Computed values

Within r2SCAN + spin-orbit coupling, the gold aluminum telluride AuAl5Te8 (P-42m) is found to have an energy separation of the spin-split valence bands of 0.00 meV, a spin-splitting energy ΔE (CB) of 0.00 meV and a spin-splitting parameter α of the conduction band of 0.20 eV Å.

C22H24N4O4Zn (P-1) was studied in r2SCAN + spin-orbit coupling, where its energy separation of the spin-split valence bands equals 0.00 meV, its spin-splitting parameter α of the valence band equals 0.00 eV Å, its spin-splitting energy ΔE (CB) equals 0.00 meV and its spin-splitting parameter α of the conduction band equals 0.00 eV Å.

Within r2SCAN + spin-orbit coupling, Tl2TeOF4 (Cmcm) is found to have an energy separation of the spin-split valence bands of 0.00 meV, a spin-splitting parameter α of the valence band of 0.00 eV Å, a spin-splitting energy ΔE (CB) of 0.00 meV and a spin-splitting parameter α of the conduction band of 0.00 eV Å.

Within r2SCAN + spin-orbit coupling, LiYI4 (C2/m) is found to have an energy separation of the spin-split valence bands of 0.00 meV, a spin-splitting parameter α of the valence band of 0.00 eV Å, a spin-splitting energy ΔE (CB) of 0.00 meV and a spin-splitting parameter α of the conduction band of 0.00 eV Å.

Within r2SCAN + spin-orbit coupling, Ra2P2S6 (P21/c) is found to have an energy separation of the spin-split valence bands of 0.00 meV, a spin-splitting parameter α of the valence band of 0.00 eV Å, a spin-splitting energy ΔE (CB) of 0.00 meV and a spin-splitting parameter α of the conduction band of 0.00 eV Å.

Within r2SCAN + spin-orbit coupling, C20H20N6O8Zn (P-1) is found to have an energy separation of the spin-split valence bands of 0.00 meV, a spin-splitting parameter α of the valence band of 0.00 eV Å, a spin-splitting energy ΔE (CB) of 0.00 meV and a spin-splitting parameter α of the conduction band of 0.00 eV Å.

Within r2SCAN + spin-orbit coupling, Ba2AlNbO6 (Fm-3m) is found to have an energy separation of the spin-split valence bands of 0.00 meV, a spin-splitting parameter α of the valence band of 0.00 eV Å, a CB split-off energy of 0.086 eV, a spin-splitting energy ΔE (CB) of 0.00 meV and a spin-splitting parameter α of the conduction band of 0.00 eV Å.

Within r2SCAN + spin-orbit coupling, C8H15N3O2S (P-1) is found to have an energy separation of the spin-split valence bands of 0.00 meV, a spin-splitting parameter α of the valence band of 0.00 eV Å, a spin-splitting energy ΔE (CB) of 0.00 meV and a spin-splitting parameter α of the conduction band of 0.00 eV Å.

CaGeSeO6 (P312) was studied in r2SCAN + spin-orbit coupling, where its energy separation of the spin-split valence bands equals 6 meV and its spin-splitting energy ΔE (CB) equals 0.00 meV.

Within r2SCAN + spin-orbit coupling, the cesium silver thorium selenide Cs2Ag2ThSe4 (C2/m) is found to have an energy separation of the spin-split valence bands of 0.00 meV, a spin-splitting parameter α of the valence band of 0.00 eV Å, a spin-splitting energy ΔE (CB) of 0.00 meV and a spin-splitting parameter α of the conduction band of 0.00 eV Å.

Within r2SCAN + spin-orbit coupling, Cs2AgBiBr6 double perovskite is found to have an energy separation of the spin-split valence bands of 0.00 meV, a spin-splitting parameter α of the valence band of 0.00 eV Å, a spin-splitting energy ΔE (CB) of 0.00 meV and a spin-splitting parameter α of the conduction band of 0.00 eV Å.

Within r2SCAN + spin-orbit coupling, Cs2CdBr2F2 (I4/mmm) is found to have an energy separation of the spin-split valence bands of 0.00 meV, a spin-splitting parameter α of the valence band of 0.00 eV Å, a spin-splitting energy ΔE (CB) of 0.00 meV and a spin-splitting parameter α of the conduction band of 0.00 eV Å.

CaBPO5 (P3121) was studied in r2SCAN + spin-orbit coupling, where its energy separation of the spin-split valence bands equals 0.00 meV and its spin-splitting energy ΔE (CB) equals 0.00 meV.

ZnGa2Te2S2 (P1) was studied in r2SCAN + spin-orbit coupling, where its energy separation of the spin-split valence bands equals 22 meV, its spin-splitting parameter α of the valence band equals 0.40 eV Å, its spin-splitting energy ΔE (CB) equals 8 meV and its spin-splitting parameter α of the conduction band equals 0.37 eV Å.

RbPdPS4 (I4/mcm) was studied in r2SCAN + spin-orbit coupling, where its energy separation of the spin-split valence bands equals 0.00 meV, its spin-splitting parameter α of the valence band equals 0.00 eV Å, its spin-splitting energy ΔE (CB) equals 0.00 meV and its spin-splitting parameter α of the conduction band equals 0.00 eV Å.

K2BeGeSe4 (I-4) was studied in r2SCAN + spin-orbit coupling, where its energy separation of the spin-split valence bands equals 13 meV, its spin-splitting parameter α of the valence band equals 0.25 eV Å and its spin-splitting energy ΔE (CB) equals 38 meV.

Within r2SCAN + spin-orbit coupling, KCaScBr6 (P-31c) is found to have an energy separation of the spin-split valence bands of 0.00 meV, a spin-splitting parameter α of the valence band of 0.00 eV Å, a spin-splitting energy ΔE (CB) of 0.00 meV and a spin-splitting parameter α of the conduction band of 0.00 eV Å.

the indium gallium sulfide InGaS3 (Cmc21) was studied in r2SCAN + spin-orbit coupling, where its energy separation of the spin-split valence bands equals 12 meV and its spin-splitting energy ΔE (CB) equals 0.00 meV.

Ga2Ge2O7 (P21/c) was studied in r2SCAN + spin-orbit coupling, where its energy separation of the spin-split valence bands equals 0.00 meV, its spin-splitting parameter α of the valence band equals 0.00 eV Å, its spin-splitting energy ΔE (CB) equals 0.00 meV and its spin-splitting parameter α of the conduction band equals 0.00 eV Å.

Within r2SCAN + spin-orbit coupling, SrCdAsH (P63mc) is found to have an energy separation of the spin-split valence bands of 66 meV, a spin-splitting energy ΔE (CB) of 0.00 meV and a spin-splitting parameter α of the conduction band of 0.15 eV Å.

ZnInAlTe3Se (P1) was studied in r2SCAN + spin-orbit coupling, where its energy separation of the spin-split valence bands equals 17 meV, its spin-splitting parameter α of the valence band equals 0.54 eV Å, its spin-splitting energy ΔE (CB) equals 9 meV and its spin-splitting parameter α of the conduction band equals 0.25 eV Å.

Within r2SCAN + spin-orbit coupling, Tl3I2Cl (C2/c) is found to have an energy separation of the spin-split valence bands of 0.00 meV, a spin-splitting parameter α of the valence band of 0.00 eV Å, a spin-splitting energy ΔE (CB) of 0.00 meV and a spin-splitting parameter α of the conduction band of 0.00 eV Å.

Within r2SCAN + spin-orbit coupling, the calcium bismuth selenide CaBi2Se4 (Cmcm) is found to have an energy separation of the spin-split valence bands of 0.00 meV, a spin-splitting parameter α of the valence band of 0.00 eV Å, a spin-splitting energy ΔE (CB) of 0.00 meV and a spin-splitting parameter α of the conduction band of 0.00 eV Å.

the gallium iridium selenide GaIrSe3 (P21/m) was studied in r2SCAN + spin-orbit coupling, where its energy separation of the spin-split valence bands equals 0.00 meV, its spin-splitting parameter α of the valence band equals 0.00 eV Å, its spin-splitting energy ΔE (CB) equals 0.00 meV and its spin-splitting parameter α of the conduction band equals 0.00 eV Å.